First-principles data

[r²SCAN, without spin-orbit coupling, averaged at 300 K] BaCsSb (P6_3/mmc): direction-averaged hole mass = 0.22 m₀
[r²SCAN+rVV10, averaged at 300 K] SnCrLiSe4 (P2/m): direction-averaged hole mass = 1.04 m₀
[r²SCAN, averaged at 300 K] In2S3 (R3m): direction-averaged hole mass = 2.09 m₀
[r²SCAN+rVV10, averaged at 300 K] PbIBr (Pnma): direction-averaged hole mass = 1.57 m₀
[r²SCAN, averaged at 300 K] LiBiTe2 (R-3m): direction-averaged hole mass = 0.68 m₀
[a calculation of effective masses (r²SCAN on HSE06's structure, without spin-orbit coupling)] TlSr2NbO6 (R-3): direction-averaged hole mass = 1.26 m₀, electron density-of-states effective mass = 0.92 m₀, m*_e along the lightest axis = 0.45 m₀, maximum directional electron effective mass = 0.46 m₀, energy separation to the next conduction band at the CBM = 1.56 eV, density of states effective mass of holes m_dh = 4.58 m₀
[r²SCAN, averaged at 300 K] Mn2NaSbSe (I4mm): direction-averaged hole mass = 0.43 m₀
[r²SCAN+rVV10, averaged at 300 K] Bi3O2SCl3 (P4mm): direction-averaged hole mass = 0.20 m₀
[r²SCAN, averaged at 300 K] NbS2Br2 (C2/m): direction-averaged hole mass = 2.82 m₀
[r²SCAN+rVV10, averaged at 300 K] ZnHgGeSe4 (I-4): direction-averaged hole mass = 0.61 m₀
[r²SCAN, averaged at 300 K] AlTeI (P2_1/c): direction-averaged hole mass = 1.49 m₀
[a calculation of effective masses (r²SCAN on HSE06's structure, without spin-orbit coupling)] CaB2C2 (I4/mcm): direction-averaged hole mass = 0.53 m₀, electron density-of-states effective mass = 1.09 m₀, m*_e along the lightest axis = 0.60 m₀, maximum directional electron effective mass = 0.65 m₀, energy separation to the next conduction band at the CBM = 3.24 eV, density of states effective mass of holes m_dh = 1.74 m₀
[r²SCAN, averaged at 300 K] AgPH2Se2 (C2/m): direction-averaged hole mass = 0.90 m₀
[r²SCAN+U, averaged at 300 K] 2H delafossite CrCuO2: direction-averaged hole mass = 3.71 m₀
[r²SCAN+rVV10, averaged at 300 K] CaBi2Br2 (R-3m): direction-averaged hole mass = 0.37 m₀
[r²SCAN+rVV10, averaged at 300 K] In2BaBr4 (Pmn2_1): direction-averaged hole mass = 0.86 m₀
[r²SCAN+rVV10, averaged at 300 K] Si5H4 (Imma): direction-averaged hole mass = 0.35 m₀
[r²SCAN, averaged at 300 K] CaZn2O3 (Cmc21): direction-averaged hole mass = 2.569 m₀
[a calculation of effective masses (r²SCAN on HSE06's structure, without spin-orbit coupling)] GaZnPS (Pmn2_1): direction-averaged hole mass = 0.39 m₀, electron density-of-states effective mass = 0.17 m₀, m*_e along the lightest axis = 0.17 m₀, maximum directional electron effective mass = 0.18 m₀, energy separation to the next conduction band at the CBM = 0.27 eV, density of states effective mass of holes m_dh = 1.14 m₀
[r²SCAN, averaged at 300 K] CrN (P63/mmc): direction-averaged hole mass = 2.70 m₀
[r²SCAN, averaged at 300 K] LiBiO2 (Ibam): direction-averaged hole mass = 1.12 m₀
[a calculation of effective masses (r²SCAN on HSE06's structure, without spin-orbit coupling)] ZrLi8O6 (R-3): direction-averaged hole mass = 3.06 m₀, electron density-of-states effective mass = 10.06 m₀, m*_e along the lightest axis = 2.21 m₀, maximum directional electron effective mass = 9.63 m₀, energy separation to the next conduction band at the CBM = 0.25 eV, density of states effective mass of holes m_dh = 4.74 m₀
[r²SCAN, averaged at 300 K] LaAgSe2 (P-421m): direction-averaged hole mass = 0.74 m₀
[r²SCAN, averaged at 300 K] MgSr3Ge2O8 (P2_1/c): direction-averaged hole mass = 8.63 m₀